Q: What does DFT (PBEsol) give for Fe (#139)?
A: The net magnetic moment μ is 0.0 μ_B/atom.
Measurements on Fe (bct, I4/mmm) find a saturation moment per atom of 2.2 μB (40 K, 0.8 nm film on MgO(001), Au capped, polarised neutron reflection).

Task: estimate the PBE+U result for Cr3O8Sr2Y (#123).
Answer: net magnetic moment μ 0.0 μ_B/atom

Task: estimate the r2SCAN meta-GGA result for a sheet of Zr2VWSe8 (remark: not the ground state; doubtful).
Answer: net magnetic moment μ 0.2 μ_B/atom

Q: What does PBE+U give for CoO6PtSr3 (#9)?
A: The net magnetic moment μ is 0.3 μ_B/atom.

Q: What does DFT (PBE) give for RuPdCo2Ge4 (Pm)?
A: The net magnetic moment μ is 0.1 μ_B/atom.

Q: What does r2SCAN meta-GGA give for Li2MoNi3O8 (P63mc)?
A: The net magnetic moment μ is 0.3 μ_B/atom.

Q: What does DFT (PBE) give for NbO8V3 (#8) (AFM stacking of FM (010) layers)?
A: The net magnetic moment μ is 0.0 μ_B/atom.

Q: What does DFT (PBE) give for Sr2TiRuO6 (P4/mmm) (at 10 GPa)?
A: The net magnetic moment μ is 0.1 μ_B/atom.

Task: estimate the DFT (PBEsol) result for BCoPd (#69).
Answer: net magnetic moment μ 0.3 μ_B/atom

Q: What does LAK give for CsCuN2V (#115)?
A: The net magnetic moment μ is 0.2 μ_B/atom.

Task: estimate the PBE+U result for F3FeNa (#63) (ferromagnetic).
Answer: net magnetic moment μ 0.8 μ_B/atom

Task: estimate the PBE+U result for Rb2KFeF6 (Fm-3m).
Answer: net magnetic moment μ 0.5 μ_B/atom

Q: What does SCAN give for O8TiV3 (#10)?
A: The net magnetic moment μ is 0.2 μ_B/atom.

Q: What does DFT (PBEsol) give for K2NiO2 (I4/mmm) (-2.4% biaxial strain in the (001) plane)?
A: The net magnetic moment μ is 0.4 μ_B/atom.

Q: What does DFT-LDA give for CoGeMgO4 (#74) (+1% (010) biaxial strain, out-of-plane dimension fixed)?
A: The net magnetic moment μ is 0.0 μ_B/atom.

Task: estimate the DFT (PBEsol) result for Co2Cu3Al2 (R3m) (-1% biaxial strain in the (0001) plane).
Answer: net magnetic moment μ 0.4 μ_B/atom

Task: estimate the optB88-vdW result for Cd8PdV3 (#123) (remark: not the ground state).
Answer: net magnetic moment μ 0.7 μ_B/atom

Q: What does DFT (PBE) give for Zr3Mn8Al (Cm)?
A: The net magnetic moment μ is 0.0 μ_B/atom.

Q: What does DFT (PBE) give for MnNbSb2 (#164)?
A: The net magnetic moment μ is 0.9 μ_B/atom.

Task: estimate the PBE+U result for Cs2F12LiMn3 (#166).
Answer: net magnetic moment μ 0.2 μ_B/atom

Task: estimate the DFT (PBE) result for L12 Fe3Pt (#221) (under an applied pressure of 6 GPa).
Answer: net magnetic moment μ 2.1 μ_B/atom
Experimentally, Fe3Pt (Cu3Au type, Pm-3m) at ambient pressure has a saturation moment per atom of 2.24 μB (0 K, ordered state).

Q: What does r2SCAN meta-GGA give for BGaMn2 (#31)?
A: The net magnetic moment μ is 1.2 μ_B/atom.

Task: estimate the PBE+U result for Zn2Cr3FeO8 (C2/m).
Answer: net magnetic moment μ 0.1 μ_B/atom

Q: What does DFT-LDA give for AlMnO3 (#2)?
A: The net magnetic moment μ is 0.0 μ_B/atom.